Calculated properties

Li2Ti3Pd2AuInAl2 (P3m1) | B3LYP | enthalpy of formation -0.6 eV/atom
orthorhombic Zn5As2S10 (C222) | DFT (r2SCAN) | average volume per atom 22 Å^3/atom
Al3O3(PO4) (P31m) | hybrid DFT (HSE06) | calculated minimum direct band gap 7.15 eV
DyS (Fm-3m) | anisotropic Eliashberg theory in r2SCAN | anisotropic Migdal–Eliashberg critical temperature Tc calculated with r²SCAN 3.8 K
orthorhombic GeTe (Pnma) | r2SCAN+rVV10 | calculated density 5.87 g cm⁻³ | cohesive energy Ec 3.29 eV/atom [lab value: GeTe (R3m): density = 6.14 g/cm³, cohesive energy = 589 kJ/mol (heats of formation)]
orthorhombic Pb4Sn2TaAsO13(1 1 0) slab (Pmn21) | DFT (r2SCAN) | E_surf 0.8 J/m2
LiInP (P-3m1) | hybrid DFT (HSE06) | enthalpy of formation -0.5 eV/atom
rhombohedral Cu3Au3Ta2Te8 (R3m) | DFT (r2SCAN) | calculated density 7.83 g cm⁻³ | energy relative to competing phases 6 meV per atom | cohesive energy Ec 3.79 eV/atom